Formula & Symmetry & Case & Theory & Remark & Formation energy [eV] \\
\hline
ZrPtSe2Te2 & P3m1 & neutral Te vacancy (site 4 of 4), 36-atom cell, from the pure elements & rev-vdW-DF2 & doubtful: it includes the strain energy of another functional's geometry & 1.71 \\
La2Ru2Al & Immm & neutral Ru vacancy, 35-atom cell, from the pure elements & r2SCAN meta-GGA & - & 0.81 \\